First-principles data

Within r²SCAN, a Ga atom (bonded to 5 O; 3.69 Å from the defect) at an O vacancy holding one H (charge +1; as H on metal; the missing O was bonded to 3 Ga; nearest metals Ga at 2.0 Å, Ga at 2.2 Å, Ga at 2.7 Å, Ga at 3.0 Å and Ga at 3.3 Å) in amorphous In-Ga oxide (In:Ga = 1:5) (remark: such values missed their lab check; a learned potential made the glass; includes a lasting rearrangement of the glass) is found to have a ⁷¹Ga quadrupole coupling constant (C_Q) of -9.2 MHz and a quadrupolar asymmetry parameter η_Q of 0.60.

A Ga atom (bonded to 4 O; 3.51 Å from the defect) at an O vacancy holding two H (charge +2; as one H on metal and a hydroxyl; the missing O was bonded to 1 In, 1 Ga and 1 Zn; nearest metals Zn at 1.9 Å, In at 2.1 Å, Ga at 2.7 Å, Zn at 3.4 Å and Zn at 3.4 Å) in InGaZnO4 (amorphous, low density, 5.53 g/cm³) was studied in HSE06 on r2SCAN geometries (remark: such values missed their lab check; a learned potential made the glass), where its ⁷¹Ga quadrupole coupling constant (C_Q) equals -29.9 MHz.

A Ga atom (bonded to 4 O; 3.82 Å from the defect) at interstitial H (charge -1; as a hydroxyl; nearest metals Ga at 2.6 Å, Ga at 2.6 Å, Ga at 2.8 Å, Ga at 2.9 Å and Ga at 3.1 Å) in amorphous Ga2O3 was studied in r²SCAN (remark: such values missed their lab check; a learned potential made the glass; metals trap two of the electrons, and in HSE06 such forms are almost never as stable as charge +1; includes a lasting rearrangement of the glass), where its ⁷¹Ga quadrupole coupling constant (C_Q) equals -3.5 MHz and its quadrupolar asymmetry parameter η_Q equals 0.71.

A Ga atom (bonded to 5 O at 1.85 to 2.04 Å) (the higher in coupling of 2 such) in amorphous 2:2:1 indium-gallium-zinc oxide (quenched sample no. 6, free of defects) was studied in r²SCAN (remark: such values missed their lab check; a learned potential made the glass; the sign means little, as η is near 1), where its ⁷¹Ga quadrupole coupling constant (C_Q) equals -16.8 MHz and its quadrupolar asymmetry parameter η_Q equals 0.90.

Within HSE06 on r2SCAN geometries, a Ga atom (bonded to 4 O; 3.17 Å from the defect) at interstitial H (charge -1; as H on metal; nearest metals Ga at 1.8 Å, In at 2.0 Å, Zn at 2.5 Å, In at 3.1 Å and Ga at 3.2 Å) in amorphous 2:1:1 indium-gallium-zinc oxide (remark: such values missed their lab check; a learned potential made the glass; usually not the lowest form at this charge) is found to have a ⁷¹Ga quadrupole coupling constant (C_Q) of 20.7 MHz.

Within r²SCAN, a Ga atom (with a share of the trapped electrons; neighbours O at 1.85, 1.88 and 1.95 Å; nearest metal In at 2.53 Å; 1.6 Å from the defect) at an O vacancy holding one H (charge -1; as H on metal; the missing O was bonded to 1 In, 2 Ga and 1 Zn; nearest metals Ga at 1.6 Å, In at 1.8 Å, Ga at 2.1 Å, Zn at 2.6 Å and Zn at 3.6 Å) in amorphous 1:2:1 indium-gallium-zinc oxide (remark: such values missed their lab check; a learned potential made the glass; metals trap two of the electrons, and in HSE06 such forms are almost never as stable as charge +1; the sign means little, as η is near 1) is found to have a ⁷¹Ga quadrupole coupling constant (C_Q) of -23.5 MHz and a quadrupolar asymmetry parameter η_Q of 0.98.

A Ga atom (bonded to 4 O; 2.90 Å from the defect) at an O vacancy holding one H (charge -1; as H on metal; the missing O was bonded to 1 In and 2 Ga; nearest metals Ga at 1.8 Å, In at 2.0 Å, Ga at 2.7 Å, Ga at 3.0 Å and Ga at 3.5 Å) in amorphous In-Ga oxide (In:Ga = 3:1) was studied in LAK on r2SCAN geometries (remark: such values missed their lab check; a learned potential made the glass; it may ionize in a larger cell; metals trap two of the electrons, and in HSE06 such forms are almost never as stable as charge +1; the sign means little, as η is near 1), where its ⁷¹Ga quadrupole coupling constant (C_Q) equals -10.9 MHz.

A Ga atom (bonded to 4 O at 1.84 to 1.95 Å) in amorphous 2:3:1 indium-gallium-zinc oxide (quenched sample no. 2, free of defects) was studied in r²SCAN (remark: such values missed their lab check; a learned potential made the glass; the sign means little, as η is near 1), where its ⁷¹Ga quadrupole coupling constant (C_Q) equals 21.2 MHz and its quadrupolar asymmetry parameter η_Q equals 0.94.

Within HSE06 on r2SCAN geometries, a Ga atom (bonded to 5 O; to 4 O without the defect; 3.46 Å from the defect) at an O vacancy (charge +2; the missing O was bonded to 1 In and 2 Ga; nearest metals Ga at 2.2 Å, In at 2.6 Å, Ga at 3.0 Å, Zn at 3.4 Å and In at 3.5 Å) in amorphous 1:3:2 indium-gallium-zinc oxide (remark: such values missed their lab check; a learned potential made the glass; includes a lasting rearrangement of the glass) is found to have a ⁷¹Ga quadrupole coupling constant (C_Q) of 12.8 MHz.

Within r²SCAN, a Ga atom (neighbours O at 1.85, 1.89, 2.04 and 2.08 Å; H at 1.63 Å; nearest metal Ga at 3.00 Å; 1.63 Å from the defect) at an O vacancy holding one H (charge -1; as H on metal; the missing O was bonded to 2 In and 2 Ga; nearest metals Ga at 1.9 Å, Ga at 2.4 Å, In at 2.5 Å, In at 2.6 Å and In at 2.7 Å) in amorphous InGaO_x (In/Ga = 1/2) (remark: such values missed their lab check; a learned potential made the glass; metals trap two of the electrons, and in HSE06 such forms are almost never as stable as charge +1) is found to have a ⁷¹Ga quadrupole coupling constant (C_Q) of -20.2 MHz and a quadrupolar asymmetry parameter η_Q of 0.44.

A Ga atom (bonded to 5 O at 1.83 to 2.16 Å) in amorphous 3:2:1 indium-gallium-zinc oxide (quenched sample no. 1, free of defects) was studied in HSE06 on r2SCAN geometries (remark: such values missed their lab check; a learned potential made the glass; the sign means little, as η is near 1), where its ⁷¹Ga quadrupole coupling constant (C_Q) equals 17.8 MHz.

Within HSE06 on r2SCAN geometries, a Ga atom (bonded to 6 O; 2.51 Å from the defect) at interstitial H (charge +1; as a hydroxyl; nearest metals Ga at 2.4 Å, Ga at 2.5 Å, Ga at 2.6 Å, Ga at 2.6 Å and In at 2.7 Å) in amorphous 1:4:1 indium-gallium-zinc oxide (remark: such values missed their lab check; a learned potential made the glass) is found to have a ⁷¹Ga quadrupole coupling constant (C_Q) of -12.5 MHz.

A Ga atom (bonded to 4 O at 1.81 to 1.92 Å) in amorphous GaZnO_x (Ga/Zn = 2/1) (quenched sample no. 2, free of defects) was studied in r²SCAN (remark: such values missed their lab check; a learned potential made the glass), where its ⁷¹Ga quadrupole coupling constant (C_Q) equals 11.4 MHz and its quadrupolar asymmetry parameter η_Q equals 0.76.

A Ga atom (bonded to 4 O; 3.23 Å from the defect) at an O vacancy (charge 0; the missing O was bonded to 2 Ga and 2 Zn; nearest metals Zn at 1.6 Å, Ga at 1.6 Å, Zn at 2.2 Å, Ga at 2.3 Å and Ga at 3.2 Å) in amorphous GaZnO_x (Ga/Zn = 5/1) was studied in HSE06 on r2SCAN geometries (remark: such values missed their lab check; a learned potential made the glass), where its ⁷¹Ga quadrupole coupling constant (C_Q) equals 11.5 MHz.

A Ga atom (bonded to 4 O; to 5 O without the defect; 2.12 Å from the defect) at an O vacancy (charge 0; the missing O was bonded to 1 In and 2 Ga; nearest metals Ga at 1.2 Å, In at 1.9 Å, Ga at 2.1 Å, Ga at 3.3 Å and Zn at 3.4 Å) in amorphous 2:1:2 indium-gallium-zinc oxide was studied in LAK on r2SCAN geometries (remark: such values missed their lab check; a learned potential made the glass; it may ionize in a larger cell; the sign means little, as η is near 1), where its ⁷¹Ga quadrupole coupling constant (C_Q) equals 13.0 MHz.

A Ga atom (bonded to 4 O; 2.50 Å from the defect) at an O vacancy (charge +2; the missing O was bonded to 1 Ga and 3 Zn; nearest metals Zn at 2.2 Å, Ga at 2.5 Å, Zn at 2.6 Å, Zn at 2.7 Å and Zn at 3.4 Å) in amorphous 1:3:6 indium-gallium-zinc oxide was studied in LAK on r2SCAN geometries (remark: such values missed their lab check; a learned potential made the glass), where its ⁷¹Ga quadrupole coupling constant (C_Q) equals 16.8 MHz.

A Ga atom (bonded to 5 O; 3.82 Å from the defect) at an O vacancy holding two H (charge +2; as one H on metal and a hydroxyl; the missing O was bonded to 3 In and 1 Zn; nearest metals In at 2.0 Å, Zn at 2.1 Å, In at 2.3 Å, In at 2.7 Å and Ga at 3.1 Å) in amorphous 4:2:3 indium-gallium-zinc oxide was studied in r²SCAN (remark: such values missed their lab check; a learned potential made the glass), where its ⁷¹Ga quadrupole coupling constant (C_Q) equals 7.0 MHz and its quadrupolar asymmetry parameter η_Q equals 0.45.

Within LAK on r2SCAN geometries, a Ga atom (bonded to 4 O; 3.00 Å from the defect) at an O vacancy (charge +2; the missing O was bonded to 1 In and 2 Ga; nearest metals In at 2.2 Å, Ga at 3.0 Å, Ga at 3.0 Å, Zn at 3.1 Å and Ga at 3.4 Å) in amorphous 1:1:2 indium-gallium-zinc oxide (remark: such values missed their lab check; a learned potential made the glass) is found to have a ⁷¹Ga quadrupole coupling constant (C_Q) of 25.3 MHz.

Within LAK on r2SCAN geometries, a Ga atom (bonded to 4 O; 3.68 Å from the defect) at interstitial H (charge -1; as H on metal; nearest metals Zn at 1.7 Å, Zn at 1.8 Å, Zn at 2.6 Å, Zn at 3.3 Å and Zn at 3.3 Å) in amorphous GaZnO_x (Ga/Zn = 1/5) (remark: such values missed their lab check; a learned potential made the glass; usually not the lowest form at this charge; the sign means little, as η is near 1) is found to have a ⁷¹Ga quadrupole coupling constant (C_Q) of -15.0 MHz.